| Formula | System | Functional | Remark | Result |
|---|---|---|---|---|
| interstitially incorporated O2 molecule in amorphous indium-zinc oxide (In:Zn molar ratio of 1:2) | at a site beside a void where it rests at charge 0 as a triplet O2 molecule, with O bonded to In at 2.52 Å, In at 2.55 Å, and O bonded to Zn at 2.49 Å, Fermi level at the conduction band minimum, against O2 gas | HSE06 (relaxed in HSE06) | a learned potential made the glass; not checked against measurements, and a related check on crystals missed; without dispersion; one site in one model | formation energy (charge 0) 1.71 eV; formation energy (charge -1) 0.96 eV |
| chlorine substituting for oxygen in amorphous indium gallium oxide with In:Ga = 1:5 | at an O site originally bonded to Ga at 1.85 Å, Ga at 1.86 Å, In at 2.18 Å, Fermi level at the conduction band minimum, against ½Cl2 and ½O2 | r²SCAN | a learned potential made the glass; not checked against measurements; one site in one model; includes a lasting rearrangement of the glass | formation energy (charge -1) 3.61 eV |
| N on O's site in amorphous InGaZnO4 (cooled at 270 K/ps) | at an O site originally bonded to Ga at 1.83 Å, Ga at 1.99 Å, In at 2.21 Å, In at 2.45 Å, Fermi level at the conduction band minimum, against ½N2 and ½O2 | HISS | a learned potential made the glass; not checked against measurements, and a related check on crystals missed; one site in one model; may include the glass's own relaxation | formation energy (charge +1) 6.52 eV; formation energy (charge -1) 3.56 eV |
| Ni(EtCp) adsorbed on Ni/Si-terminated NiSi(010) (axes b < a < c) | - | rev-vdW-DF2 | this method missed its lab check | formation energy (against Ni(s), CH4(g) and H2(g)) 5.01 eV |